Computed values

Compound & Symmetry & Case & Functional & Plasma frequency ωp of the free electrons [eV] \\
\hline
Mo6 Se8 Y1 & R-3 & - & r²SCAN, from the optical spectrum & 1.25 \\
Bi1 K1 Tl2 & Fm-3m & - & r²SCAN, from the optical spectrum & 2.17 \\
Ge5 Mg4 Pt5 Zn1 & I-4 & - & r²SCAN, from the optical spectrum & 6.24 \\
Au1 In1 Mg1 & F-43m & - & r²SCAN, from the optical spectrum & 7.63 \\
CsCl-type LuPd & Pm-3m & - & r²SCAN, from the optical spectrum & 7.13 \\
Al4 Au1 Pd1 & P4/mmm & - & r²SCAN, from the optical spectrum & 7.96 \\
Cu1 K1 Te2 & P4/nmm & - & r²SCAN+rVV10, from the optical spectrum & 5.08 \\
Ba1 Si3 & P63/mmc & - & r²SCAN+rVV10, from the optical spectrum & 6.06 \\
Ge1 Hg3 & R-3m & wavelength: 633, thickness: 10 & PBE, from the optical spectrum & 4.19 \\
Al4 Au1 Pt1 & R-3m & - & r²SCAN, from the optical spectrum & 7.81 \\
Au3 Ga1 Sb2 & P-62m & - & r²SCAN+rVV10, from the optical spectrum & 4.98 \\
Ba2 O4 Rh1 & I4/mmm & wavelength: 633, thickness: 200 & PBEsol, from the optical spectrum & 2.96 \\
Al1 Na2 O2 & R-3m & wavelength: 633, thickness: 10 & PBEsol, from the optical spectrum & 3.59 \\
Ca1 Ga1 Si1 & P-6m2 & wavelength: 555, thickness: 10 & PBEsol, from the optical spectrum & 4.55 \\
In2 Te1 & P4/nmm & wavelength: 800, thickness: 10 & PBEsol, from the optical spectrum & 3.92 \\
Heusler Pd2ZrAl & Fm-3m & - & r²SCAN, from the optical spectrum & 4.64 \\